First-principles data

* amorphous form of AlOF, ligand transfer F* + B(CH3)3 → CH3* + BF(CH3)2, which hands CH3 to a top Al atom (originally bonded to 4 F and 2 O), 1.39 nm² slab cell: rev-vdW-DF2//r²SCAN+rVV10 (remark: not checked against measurements; includes a rearrangement after desorption; one site of one small amorphous model; the starting site has a lower form) desorption energy of the product molecule -0.29 eV
* ZrO2(001) (monoclinic phase, bare surface), etch step *OH + *OH → *O + H2O(g) (H2O forming from OH and a neighbouring OH; once the site has reacted with 2 HBr), 1.07 nm² slab cell: RPBE//r²SCAN+rVV10 (remark: not checked against measurements; the product is barely a minimum; the surface is metastable, as it has a lower form) desorption energy of the product molecule 0.49 eV